First-principles data

Task: estimate the SOGGA result for PbSn2ZnTe4 (P4mm).
Answer: atomic volume 29.2 Å³/atom

Q: What does DFT (PBEsol) give for MgTaAu$_6$ (P4/mmm, tetragonal) (biaxially strained by -2.4% in the (100) plane)?
A: The atomic volume is 17.1 Å³/atom.